Simulation summary

Formula	Symmetry	Method	Result
ZrNbTe4	C2/m	r²SCAN+rVV10	atomic volume 28.8 A^3/atom
Zn4P6N12Te	I-43m	DFT-r2SCAN	formation energy from the elements -0.65 eV/atom